Calculations on a native silicon interstitial (Siᵢ) in low quartz (silica) (charge +2, atom: Si with 4 O at 1.58 to 1.78 Å, part of the defect) with DFT (r2SCAN) yield a net Bader charge on Si in the ground state of 3.21 e and a shift in the QTAIM atomic charge of Si from its value in the defect-free crystal of -0.02 e. Calculations on the reaction HfCp2Cl2 → Hf(C5H5)2Cl* + Cl* (HfCp2Cl2 = dichlorobis(cyclopentadienyl)hafnium) at a full inhibitor layer of aniline (bound by aniline → C6H6N* + ½ H2; 2.0 per nm²), less one molecule per cell, on clean W(110) (1.48 nm² supercell) with rev-vdW-DF2//r2SCAN+rVV10 (remark: not checked against measurements) yield a saddle-point energy relative to the isolated reactants of -1.15 eV, a reaction barrier from the adsorbed state of 0.24 eV and a reaction energy from the separated reactants to the adsorbed products of -1.66 eV. Calculations on the gas-phase dissociative electron attachment e⁻ + MoO(OH)2 → MoO(OH) + OH⁻ with B2GP-PLYP-D3(BJ)//ωB97X-D3(BJ) (remark: not checked against measurements; a ground state's spin is unsure) yield a thermodynamic threshold energy at 0 K of 2.66 eV. Calculations on the gas-phase reaction ReCp(CO)2(PEt3) → ReCp(CO)(PEt3) + CO with PBE0-D3(BJ) (remark: not checked against measurements) yield a bond dissociation enthalpy at 298 K of 310.6 kJ mol⁻¹ and an entropy of reaction, ΔS_rxn (T = 298 K, P = 1 bar) of 156 J/(mol K). With rev-vdW-DF2//r2SCAN+rVV10, we obtain for the etch step (*N)2(*NH)SiF + HF(g) → (*N)2SiF2···*NH2 (HF adding across the Si-N back bond (to *NH); biaxially strained by +4%) on β-phase Si₃N₄ (0001) surface functionalized with NH₂ at 6.0 groups/nm² and NH at 6.0 groups/nm² (1.62 nm² surface cell) (remark: not checked against measurements) an E_ads of the reactant (negative if bound) of -0.67 eV, an energy change on forming the product from the separated reactants of 0.11 eV and a ΔE_rxn (separated reactants → product, best site found) of 0.01 eV. Calculations on Rh₅Ti₃ (space group Pbam) (r2SCAN-optimized geometry with lattice parameters c < a < b) with r2SCAN + spin-orbit coupling yield a Sharvin conductance per unit area through the (111) plane of 0.381 ×10¹⁵ S/m². Calculations on rutile TiO2 with 1 Y for Ti and 1 interstitial H in 16 formula units (lowest arrangement found, stress-free, space group P1) with r2SCAN+rVV10 (remark: not checked against measurements; the rutile cell can't hold a distortion that may lower it) yield an average distance from Ti to its bonded neighbors of 1.951 Å, a minimum first-shell bond length R_min of Ti of 1.846 Å, an effective number of nearest neighbors around Ti of 5.8, a Δr_max(Ti) from the ideal site of 0.22 Å, an average distance from Y to its bonded neighbors of 2.193 Å and a minimum first-shell bond length R_min of Y of 2.178 Å. Calculations on an O atom (bonded to 2 Ga and 1 Zn; 2.71 Å from the defect) at interstitial H (charge -1; as H on metal; nearest metals Zn at 1.9 Å, In at 1.9 Å, Ga at 2.6 Å, In at 2.8 Å and Zn at 2.8 Å) in non-crystalline In–Ga–Zn oxide with [In]:[Ga]:[Zn] = 1:3:2 with DFT (r2SCAN) (remark: such values missed their lab check; a learned potential made the glass; usually not the lowest form at this charge; includes a lasting rearrangement of the glass) yield a ¹⁷O quadrupolar coupling constant C_Q of 4.85 MHz and an asymmetry η_Q of the quadrupole coupling tensor of 0.49. With ωB97M-V//ωB97X-D3(BJ), we obtain for gaseous WO2(OH) (name: hydroxodioxotungsten) an energy change on structural relaxation of the cation after vertical ionization of -0.54 eV and an energy change on structural relaxation of the anion after vertical electron attachment of -0.19 eV. Calculations on an In atom (with a share of the trapped electrons; neighbours O at 2.09, 2.12, 2.19 and 2.25 Å; nearest metal Zn at 3.02 Å; 2.27 Å from the defect) at an O vacancy (charge 0; the missing O was bonded to 2 In and 2 Zn; nearest metals Zn at 2.1 Å, In at 2.3 Å, Zn at 2.3 Å, In at 2.5 Å and Zn at 2.9 Å) in non-crystalline In–Ga–Zn oxide with [In]:[Ga]:[Zn] = 5:1:6 with DFT (r2SCAN) (remark: not checked against measurements; a learned potential made the glass; it may ionize in a larger cell; with the core hole its sign may differ) yield an initial-state In 1s core-level shift (CLS) from the mean In binding energy in the defect-free film of 0.53 eV and an initial-state contribution to the In 1s binding energy shift, referenced to the same atom with no defect present of 0.36 eV. Calculations on interstitial W in 3R-MoS2 (space group R3m) (with the pure elements as reservoirs) with rev-vdW-DF2 with HSE06 band edges (remark: a lower state may be missing; not checked against measurements) yield a formation energy with the Fermi level at midgap of 3.93 eV and a most stable charge state with the Fermi level at midgap of 1 e. Calculations on the reaction Si-O + HF → Si-F + H-O of one molecule with one Si-O bond in organosilicate glass (SiCOH) with two methyl groups to three Si (modelled as Si27C18O45H54) (at one 1.63 Å bond picked for a low transition state, with the attacked Si bonded to 3 O and 1 C, and the leaving O to 2 Si at an angle of 134° to the bond) with r2SCAN+rVV10 (remark: this method missed its lab check on reaction energies; the glass is a bond-switching model) yield a reaction energy relative to the gas-phase molecule and the pristine glass (negative = exothermic) of -0.40 eV.